Calculated properties

When an O atom (of a hydroxyl; neighbours Zn at 2.05 Å (which has 4 O), In at 2.12 Å (5 O); H at 0.967 Å; 0.97 Å from the defect) at interstitial H (charge +1; as a hydroxyl; nearest metals In at 2.5 Å, Zn at 2.6 Å, Zn at 2.8 Å, Ga at 2.9 Å and Zn at 3.2 Å) in a-InGaZnO$_4$ at a low density of 5.53 g/cm³ is calculated with r2SCAN ΔSCF (remark: a learned potential made the glass; without the cell's charged background, about 0.2 eV higher per unit of positive charge), the ΔBE(O 1s) relative to the O mean in the defect-free film is 1.35 eV.